Calculated properties

Compound  Space group  System  Theory  Result
monoclinic FeIr4  C2/m  (001)-plane biaxial strain: -3%  optB88-vdW  near-Fermi-level density of states (DOS, window half-width ≈ 0.4 eV) 0.990 states/eV per atom; largest on-site spin moment 1.984 Bohr magnetons
orthorhombic Cu2ZnSiTe4  Aem2  -  DFT-PBEsol  near-Fermi-level density of states (DOS, window half-width ≈ 0.4 eV) 0.198 states/eV per atom
monoclinic Hf8Pd4As3P  Cm  -  DFT-PBEsol  near-Fermi-level density of states (DOS, window half-width ≈ 0.4 eV) 0.613 states/eV per atom
Sn3Sb2Se6  P-31m  +0.75% shear strain between [11-20] and [0001]  DFT-PBEsol  near-Fermi-level density of states (DOS, window half-width ≈ 0.4 eV) 0.185 states/eV per atom; strain energy per atom 0.129 meV per atom; tangential stress 0.213 GPa
trigonal Ta4V6GeSi  P-3m1  -  MS2  near-Fermi-level density of states (DOS, window half-width ≈ 0.4 eV) 1.052 states/eV per atom
PdNi6Ag3Sn2  P-3m1  -  DFT-PBEsol  near-Fermi-level density of states (DOS, window half-width ≈ 0.4 eV) 0.783 states/eV per atom
hexagonal ReTe2  P-6m2  -  r2SCAN+rVV10  near-Fermi-level density of states (DOS, window half-width ≈ 0.4 eV) 0.654 states/eV per atom; C11 94.83 GPa; C12 97.46 GPa; C13 16.94 GPa; C33 30.03 GPa; C44 13.95 GPa
W4Te7S  Pm  -  HSEsol  near-Fermi-level density of states (DOS, window half-width ≈ 0.4 eV) 0.144 states/eV per atom